First-principles data

optB88-vdW//rev-vdW-DF2 predicts that SiCl(CH3)3* dissociation into SiCl(CH3)2* and CH3* on Cu(111) (remark: the same calculation in rev-vdW-DF2 missed its lab check; a lower path, on which other bonds change too, may exist; only an estimate, as no saddle converged) has an activation barrier from the adsorbed reactant of 1.56 eV and an energy of the transition state relative to the gas-phase reactant of 1.00 eV. r2SCAN+rVV10//rev-vdW-DF2 gives the surface reaction CH2CH(CH)O_ads → CHCH(CH)O_ads + H_ads on single-crystal Ir(100) (remark: the same calculation in rev-vdW-DF2 missed its lab check) an activation barrier from the adsorbed reactant of 0.71 eV. rev-vdW-DF2 predicts that the reaction Si(CH3)2* → SiCH3* + CH3* on Al/Cu-terminated η2-CuAl(001) (axes b < c < a) (remark: this method missed its lab check) has an activation barrier from the adsorbed reactant of 0.79 eV. r2SCAN+rVV10//rev-vdW-DF2 gives the reaction SiH3N(CH3)2* → N(CH3)2* + SiH3* on Ru/Si-terminated CsCl-type RuSi(110) precovered with 7.2 Cl per nm² (0.97 nm² cell) (remark: the same calculation in rev-vdW-DF2 missed its lab check on clean surfaces' barriers; the surface itself rearranges; the layer rearranges into a higher form than its reference, and a lower one may exist; the barrier may be too high, as the path starts above the reactants' lowest state; only an estimate, as no saddle converged) an activation barrier from the adsorbed reactant of 2.94 eV. rev-vdW-DF2 gives the surface reaction CH2CNHCH_ads → CH2CNHC_ads + H_ads on single-crystal Ni(111) (remark: this method missed its lab check) an activation barrier from the adsorbed reactant of 0.77 eV. r2SCAN+rVV10//rev-vdW-DF2 gives the reaction RuF5* → RuF4* + F* on Al-terminated RuAl(100) precovered with 4.7 C2H5 per nm² (1.07 nm² cell) (remark: the same calculation in rev-vdW-DF2 missed its lab check on clean surfaces' barriers; the layer rearranges into a higher form than its reference, and a lower one may exist; it may split as it lands) an activation barrier from the adsorbed reactant of 1.02 eV. r2SCAN+rVV10//rev-vdW-DF2 gives the elementary step MoNBr3* → MoNBr2* + Br* on β-Mo2N(001) (Mo/N termination) (remark: the same calculation in rev-vdW-DF2 missed its lab check) an activation barrier from the adsorbed reactant of 0.03 eV. optB88-vdW//rev-vdW-DF2 gives the decomposition of HCl* to Cl* and H* on the (10-12) surface of TaSi2, Si-terminated and precovered with 5.2 Cl per nm² (surface cell area 1.53 nm²) (remark: the same calculation in rev-vdW-DF2 missed its lab check on clean surfaces' barriers) an activation barrier from the adsorbed reactant of 0.34 eV, a reverse activation barrier from the separately adsorbed products of 1.58 eV and an energy of the transition state less that on the clean surface, both relative to the gas of 0.11 eV. RPBE//rev-vdW-DF2 gives the reaction (CH3)2NNH2* → N(CH3)2* + NH2* on Rh(111) precovered with 1.9 (MeCp) per nm² (surface cell area 1.57 nm²) (remark: the reactant is unbound in this method, so this means little) an activation barrier from the adsorbed reactant of 0.52 eV. RPBE//rev-vdW-DF2 gives SiH2I2* dissociating to SiHI2* + H* on Co/Si-terminated CoSi(100) at 0.6 iPr-dad/nm² (1.56 nm² cell, iPr-dad: 1,4-diisopropyl-1,4-diazabutadiene) (remark: an adsorbed state may be short-lived; it may split as it lands) an activation barrier from the adsorbed reactant of 0.26 eV. rev-vdW-DF2 gives the dissociation of adsorbed CH3CH(CH3)OH into adsorbed CH3CH(CH2)OH and H on Ru(0001) with 1.3 preadsorbed ethylbenzene molecules per nm² (1.59 nm² cell, PhEt: ethylbenzene) (remark: this method missed its lab check on clean surfaces' barriers) an activation barrier from the adsorbed reactant of 0.72 eV. rev-vdW-DF2 predicts that the reaction Mo((CH3)3CN)2Cl2* → Mo((CH3)3CN)2Cl* + Cl* on Mo(110) precovered with 6.8 Cl per nm² (surface cell area 1.75 nm²) (remark: this method missed its lab check on clean surfaces' barriers; a ligand has nearly left the adsorbed molecule; an earlier saddle may be higher) has an activation barrier from the adsorbed reactant of 0.30 eV. r2SCAN+rVV10//rev-vdW-DF2 gives the reaction cyclo[C(CH2CH3)CH2CH2CH2CH2]* → cyclo[C(CH2CH3)CH2CH2CH2CH]* + H* on Co/Si-terminated CoSi2(110) (remark: the same calculation in rev-vdW-DF2 missed its lab check) an activation barrier from the adsorbed reactant of 0.57 eV. RPBE//rev-vdW-DF2 predicts that the reaction Al(iPr-amd)Cl2* → AlCl2* + iPr-amd* on Al/Cu-terminated θ-CuAl2(101) (iPr-amd: N,N'-diisopropylacetamidinate) (remark: the reactant is unbound in this method, so this means little) has an activation barrier from the adsorbed reactant of 1.17 eV. optB88-vdW//rev-vdW-DF2 gives the surface reaction cyclo[CH2CH2CH2CH2CH2CH](ads) → cyclo[CH2CH2CH2CH2CHCH](ads) + H(ads) on Ti5Si3(0001) with mixed Si/Ti termination (remark: the same calculation in rev-vdW-DF2 missed its lab check; the program warned about an electronic state) an activation barrier from the adsorbed reactant of 0.97 eV. RPBE//rev-vdW-DF2 gives SiF3N(CH3)2* → SiF2N(CH3)2* + F* on Si-terminated ZrSi2(021) (c < a < b) (remark: the reactant is unbound in this method, so this means little) an activation barrier from the adsorbed reactant of 0.69 eV. optB88-vdW//rev-vdW-DF2 gives NiCl2* → NiCl* + Cl* on Ni/Si-terminated NiSi(111) with 5.2 preadsorbed CH3 per nm² (surface cell area 1.16 nm²) (remark: the same calculation in rev-vdW-DF2 missed its lab check on clean surfaces' barriers; the layer rearranges into a higher form than its reference, and a lower one may exist; it may split as it lands; the barrier may be too high, as the path starts above the reactants' lowest state) an activation barrier from the adsorbed reactant of 0.54 eV. rev-vdW-DF2 gives the surface reaction PtF2_ads → PtF_ads + F_ads on single-crystal Pt(111) (remark: this method missed its lab check) an activation barrier from the adsorbed reactant of 0.28 eV. rev-vdW-DF2 gives Si2H6 decomposition (Si2H6* → 2 SiH3*) on Si-terminated Mo3Si(110) predosed with 3.7 N(CH3)2 per nm² (surface cell area 1.35 nm²) (remark: this method missed its lab check on clean surfaces' barriers; the layer rearranges into a higher form than its reference, and a lower one may exist; an adsorbate has partly split; an adsorbed state may be short-lived; the search may have missed a lower arrangement of the layer) an activation barrier from the adsorbed reactant of 0.26 eV. RPBE//rev-vdW-DF2 predicts that the reaction TiCl4* → TiCl3* + Cl* on Al-terminated γ-TiAl(110) precovered with 8.8 H per nm² (surface cell area 1.37 nm²) has an activation barrier from the adsorbed reactant of 0.41 eV, an energy of the transition state relative to the gas-phase reactant of -1.01 eV and an energy of the transition state less that on the clean surface, both relative to the gas of -0.21 eV. rev-vdW-DF2 gives the dissociation of TiBr4* into TiBr3* and Br* on the Si-terminated C54 TiSi2(111) surface precovered with 17.6 H atoms/nm² (surface cell area 1.36 nm²) (remark: this method missed its lab check on clean surfaces' barriers; the surface itself rearranges; an adsorbed state may be short-lived; the layer has a lower arrangement that the search missed; the search may have missed a lower arrangement of the layer; may include a further rebuilding of the surface) an activation barrier from the adsorbed reactant of 0.81 eV. rev-vdW-DF2 predicts that the reaction AlI3* → AlI2* + I* on Al/Ir-terminated IrAl(110) precovered with 2.9 PF3 per nm² (1.02 nm² cell) (remark: this method missed its lab check on clean surfaces' barriers; an adsorbed state may be short-lived; the saddle has no imaginary mode on a rigid slab; the layer rearranges into a higher form than its reference, and a lower one may exist) has an activation barrier from the adsorbed reactant of 0.07 eV. RPBE//rev-vdW-DF2 gives the reaction CHNH2* → CNH2* + H* on Mo/Si-terminated tetragonal MoSi2(110) an activation barrier from the adsorbed reactant of 0.62 eV. rev-vdW-DF2 gives the reaction SiH2Cl2* → SiH2Cl* + Cl* on Si-terminated PtSi(011) (axes b < a < c) precovered with 15.8 Si per nm² (surface cell area 1.58 nm²) (remark: this method missed its lab check on clean surfaces' barriers; the search may have missed a lower arrangement of the layer) an activation barrier from the adsorbed reactant of 0.54 eV and an energy of the transition state relative to the gas-phase reactant of 0.12 eV.